Calculated properties

Q: What does r²SCAN and r²SCAN+rVV10 give for GaMg<sub>2</sub>AgTe<sub>4</sub> in I-42m?
A: The high-frequency dielectric constant is 6.75, the ionic permittivity is 2.14, the index of refraction (n) is 2.60, the birefringence δ is 0.054, the R (below E<sub>g</sub>) is 0.197 and the electronic polarisability is 39.9 Å³ per formula unit.

Task: estimate the r²SCAN and HSE06 result for VCr<sub>4</sub>CuSe<sub>8</sub> in F-43m.
Answer: high-frequency dielectric constant 12.4, ionic permittivity 3.72, index of refraction (n) 3.52, birefringence δ 0.000, R (below E<sub>g</sub>) 0.311 and electronic polarisability 54.9 Å³ per formula unit

Task: estimate the DFT-r2SCAN result for PKU-5 (Al4B6O15).
Answer: high-frequency dielectric constant 2.58, ionic permittivity 2.88, index of refraction (n) 1.61, birefringence δ 0.060, R (below E<sub>g</sub>) 0.054 and electronic polarisability 20.2 Å³ per formula unit

Q: What does DFT-HSE06 give for Lu<sub>2</sub>GeO<sub>5</sub> in C2/c?
A: The high-frequency dielectric constant is 3.35, the index of refraction (n) is 1.83, the birefringence δ is 0.026, the R (below E<sub>g</sub>) is 0.086 and the electronic polarisability is 11.3 Å³ per formula unit.